DFT results

formula; symmetry; functional; remark; result
Mg₂Hf₂Ir₃; R-3m, #166; r2SCAN meta-GGA; metallic, and in good metals electrons carry most of the heat; "Pugh's ductility index (B/G) 2.41; longitudinal speed of sound 4.07 km/s; transverse elastic wave velocity v_t 2.10 km/s; average sound velocity 2.36 km/s; T_Debye 266 K; minimum lattice thermal conductivity 0.66 W/m-K"
YSc₂MgC; P4/mmm, #123; r2SCAN meta-GGA; -; "Y 4d partial density of states at the Fermi level per eV per Y atom 1.15; Sc 3d partial density of states at the Fermi level per eV per Sc atom 0.65; C 2p partial density of states at the Fermi level per eV per C atom 0.037"